Computed values

According to r2SCAN on PBEsol geometries, a random distribution of carbon vacancies in tantalum(IV) carbide (Fm-3m, cubic) (c = 2.9/100 per lattice site, or 6% relative to C sites only) has a DOS at EF of 0.29 states/(eV atom).
At the r2SCAN on PBEsol geometries level, randomly placed interstitial N atoms in WSi2 (I4/mmm) (3.2 per 100 lattice sites) shows a DOS at EF of 0.12 states/(eV atom).
At the PBEsol + non-self-consistent spin-orbit coupling on rescaled r2SCAN geometries level, a free-standing 2.9 nm thick (110) film of Mo (Im-3m) (13 atomic layers) shows a DOS at EF of 0.662 states/(eV atom).
At the r2SCAN level, a free-standing 1.75 nm thick (100) film of CoSi (P213) (32 atomic layers, both faces Co/Si-terminated and cut 1.32 Å above the next Co/Si layer) (remark: magnetic here, unlike the bulk, perhaps spuriously; functionals differ widely on its moments) shows a DOS at EF of 0.368 states/(eV atom).
According to r2SCAN, a substrate-free layer, 3.07 nm thick, parallel to the (111) plane of cobalt disilicide (Fm-3m, cubic) (slab of 30 atomic layers cleaved to leave Si 0.77 Å above the underlying Co plane on each face, upper face carrying an ordered array of 8.2 N adatoms per nm²) (remark: the adsorbed layer is unstable against desorbing as molecules) has a DOS at EF per conductor atom of 0.368 states/(eV atom).
According to RPBE on rescaled r2SCAN geometries, a free-standing [110] nanowire (d = 1.65 nm) of moly disilicide (I4/mmm, tetragonal) (72 atoms per unit cell, composition Mo24Si48) has a DOS at EF of 0.418 states/(eV atom).
According to LDA on PBEsol geometries, a random distribution of Al on the Sc sublattice of scandium trialuminide (Pm-3m, cubic) (c = 5.8/100 per lattice site, or 23% relative to Sc sites only) has a DOS at EF of 0.40 states/(eV atom).
According to r2SCAN, a substrate-free layer, 1.07 nm thick, parallel to the (001) plane of titanium disilicide (Fddd, orthorhombic) (a < b < c, 5 atomic layers thick, ordered O adlayer on the top surface at 5.1 atoms/nm²) has a DOS at EF per conductor atom of 0.425 states/(eV atom).
At the RPBE on rescaled r2SCAN geometries level, a substrate-free layer, 2.99 nm thick, parallel to the (0001) plane of elemental ruthenium (P63/mmc, hexagonal) (thickness: 14 atomic layers, adsorbate: N (ordered, top side only), coverage: 7.9 atoms/nm²) shows a DOS at EF per conductor atom of 0.970 states/(eV atom).
At the r2SCAN on PBEsol geometries level, randomly placed Ru vacancies in Ru2Al3 (I4/mmm) (3.0 per 100 lattice sites, or 8% of the Ru sites) shows a DOS at EF of 0.28 states/(eV atom).
At the PBEsol level, randomly placed Si vacancies in Pt2Si (I4/mmm) (6.1 per 100 lattice sites, or 18% of the Si sites) (remark: even the perfect host changes shape in PBEsol, so it may not keep this structure) shows a DOS at EF of 0.28 states/(eV atom).
At the PBEsol level, a random distribution of interstitial oxygen in nickel monoaluminide (Pm-3m, cubic) (6.1 defects per 100 lattice sites) (remark: not fully relaxed) shows a DOS at EF of 0.39 states/(eV atom).